DFT results

As measured, unstrained InP (F-43m) has an electron mass of 0.078 m_e (Γ valley). GLLB-SC predicts that zincblende InP (#216) (+6.75% [001]/[110] shear strain) has an electron band mass of 0.07 m_0.
r²SCAN gives SrLi$_{6}$F$_{8}$ (#148) an electron band mass of 0.71 m_0.
r2SCAN+rVV10 gives C$_{2}$Cl$_{4}$N$_{3}$P (#63) (ε_[001] = -2%, uniaxial) (remark: doubtful) an electron band mass of 3.52 m_0.
r2SCAN+D3(BJ) gives Sn$_{2}$TiS$_{4}$Se$_{2}$ (#156) (remark: doubtful) an electron band mass of 0.52 m_0.
r²SCAN gives In3Ga4PAs6 (R3m) (remark: doubtful: the gap is so narrow that the bands may be inverted) an electron band mass of 0.03 m_0.
revTPSS gives trigonal YLuAl2O6 (P-3m1, #164) (+2% uniaxial deformation along [1-100], cell otherwise fixed) an electron band mass of 0.36 m_0.
r2SCAN+SOC predicts that SrAg$_{2}$Se$_{2}$ (#15) has an electron band mass of 0.21 m_0.
Experimentally, Ar (solid, Fm-3m) has an electron mass of 0.45 m_e (from Wannier series of CH3I impurity, impurity exciton spectra). vdW-DF3-opt2 predicts that hcp Ar has an electron band mass of 0.55 m_0.
r2SCAN+D3(BJ) predicts that AuFeIBr$_{3}$ (#1) (remark: doubtful) has an electron band mass of 3.72 m_0.
EV93 gives Cd$_{6}$S$_{5}$Se (#157) an electron band mass of 0.18 m_0.
PBEsol+D3(BJ) gives Sn$_{3}$S$_{2}$Se$_{4}$ (#156) an electron band mass of 0.34 m_0.
r²SCAN predicts that NaLi2Rh3S6 (R-3) (-0.8% uniaxial strain along [0001]) (remark: doubtful) has an electron band mass of 0.62 m_0.